2H-MoS2, substitutional La impurity at the Mo site; HSE06 (remark: not converged with the cell's size; less sure for a partly filled d or f shell; not checked against measurements); transition level below conduction band (-1/-2) 0.67 eV
O interstitial in an amorphous Ga-Zn mixed oxide (Ga:Zn = 2:1 by moles of metal), at a site where it rests at charge 0 as a peroxide ion, with O bonded to Ga at 1.89 Å, Ga at 2.00 Å, Zn at 2.45 Å, and O bonded to Zn at 1.97 Å, Ga at 2.07 Å; HSE06 (relaxed in HSE06) (remark: a learned potential made the glass; not checked against measurements, and a related check on crystals missed; one site in one model); transition level below conduction band (0/-1) 1.11 eV
substitutional nitrogen impurity (N_O) in an amorphous oxide of In and Ga in the atomic ratio 1:5, at an O site originally bonded to Ga at 1.84 Å, Ga at 1.85 Å, Ga at 2.14 Å; DD-PBE0 (remark: a learned potential made the glass; not checked against measurements, and a related check on crystals missed; one site in one model); transition level below conduction band (+1/-1) 1.36 eV; transition level above valence band (+1/-1) 3.04 eV
chlorine incorporated in place of oxygen in a low-density amorphous InGaZnO4 network (mass density 4.75 g/cm³), at an O site originally bonded to Zn at 1.95 Å, Zn at 2.00 Å, Zn at 2.05 Å, In at 2.06 Å; HSE06 (relaxed in HSE06) (remark: a learned potential made the glass; not checked against measurements; one site in one model; one of its charges may have a lower form; includes a lasting rearrangement of the glass); transition level below conduction band (+1/-1) -0.21 eV
hydrogen interstitial defect in amorphous In-Ga-Zn oxide of metal composition In:Ga:Zn = 3:1:2, 168-atom sample no. 2; HISS (remark: a learned potential made the glass; not checked against measurements); transition level below conduction band (+1/-1, between each charge's most stable site, counting only the hydride at -1) -0.61 eV; transition level below conduction band (+1/-1, between each charge's most stable site) -0.59 eV
self-trapped holes (a peroxide at charge +2) in amorphous In-Ga-Zn oxide (In:Ga:Zn = 5:1:3), on atoms within a few Å of an O site at the top of the valence band, originally bonded to Zn at 1.89 Å, In at 2.07 Å, In at 2.24 Å, In at 2.24 Å; r2SCAN (remark: a learned potential made the glass; not checked against measurements, and a related check on crystals missed; one site in one model; the holes would rather be in the valence band); transition level below conduction band (+2/0) 1.06 eV; transition level above valence band (+2/0) -0.20 eV
O on B's site beside O on N's site in free-standing monolayer h-BN; r2SCAN+rVV10 + spin-orbit coupling (remark: the same atoms are lower as another defect; the conduction band edge is a weakly bound state; such values missed their lab check); transition level below conduction band (+1/0) 5.62 eV; transition level below conduction band (0/-1) 1.10 eV
an adatom of Sn on free-standing monolayer SnO; r2SCAN+rVV10 (remark: such values missed their lab check); transition level below conduction band (-1/-2) 0.00 eV
O interstitial in an amorphous In-Zn mixed oxide (In:Zn = 2:1 by moles of metal), at a site where it rests at charge 0 as a peroxide ion, with O bonded to In at 2.26 Å, In at 2.31 Å, In at 2.34 Å, and O bonded to In at 2.22 Å, In at 2.33 Å, Zn at 2.47 Å; r2SCAN (remark: a learned potential made the glass; not checked against measurements, and a related check on crystals missed; a single hole may be bound too weakly; one site in one model; includes a lasting rearrangement of the glass); transition level below conduction band (0/-1) 0.45 eV; transition level above valence band (0/-1) 0.49 eV
Cl on O's site in amorphous In-Ga-Zn oxide (In:Ga:Zn = 1:1:2), at an O site originally bonded to Zn at 1.94 Å, Zn at 2.00 Å, In at 2.12 Å, Ga at 2.14 Å; HSE06 (relaxed in HSE06) (remark: a learned potential made the glass; not checked against measurements; one site in one model; one of its charges may have a lower form; includes a lasting rearrangement of the glass); transition level below conduction band (+1/-1) -0.88 eV
H interstitial in an amorphous Sn-Zn mixed oxide (Sn:Zn = 1:2 by moles of metal), 154-atom sample no. 6; HSE06 (remark: a learned potential made the glass; not checked against measurements; the RPA puts such levels lower in energy); transition level below conduction band (+1/-1, between each charge's most stable site, counting only the hydride at -1) -0.75 eV; transition level below conduction band (+1/-1, between each charge's most stable site) -0.52 eV
oxygen interstitial defect in amorphous In-Ga-Zn oxide of metal composition In:Ga:Zn = 4:2:3, at a site where it rests at charge 0 as a peroxide ion, with O bonded to In at 2.14 Å, In at 2.25 Å, In at 2.34 Å, and O bonded to In at 2.15 Å; HSE06 (relaxed in HSE06) (remark: a learned potential made the glass; not checked against measurements, and a related check on crystals missed; the RPA puts such levels lower in energy; one site in one model; includes a lasting rearrangement of the glass); transition level below conduction band (0/-2) 0.67 eV